Computed values

r²SCAN+rVV10 run on SiHMe3 adsorbed on bare β-Ga2O3(010), adsorbed as the whole molecule, 0.73 per square nanometre (remark: the surface is metastable, as it has a lower form; at best metastable, as a reacted form is lower in r2SCAN+rVV10) finished: shortest interfacial H-Ga bond, adsorbate H to substrate Ga = 1.75 Å, largest change in Si–H bond distance upon adsorption = 0.056 Å, largest change in Si–C bond distance upon adsorption = -0.019 Å